Computed values

InAu2SbO4 [P2/m] / r2SCAN / crystallographic density Dx: 9.054 g cm⁻³ / mean nearest-neighbour (NN) spacing: 2.090 Å / In–neighbour distance averaged over the 6 closest atoms: 2.201 Å / Sb–neighbour distance averaged over the 6 closest atoms: 2.302 Å
WCrB8 [Pmmm] / r2SCAN / crystallographic density Dx: 6.695 g cm⁻³ / mean nearest-neighbour (NN) spacing: 1.842 Å / lattice constant a: 2.918 Å / b-axis lattice constant: 4.875 Å / c: 5.620 Å / Cr–neighbour distance averaged over the 12 closest atoms: 2.189 Å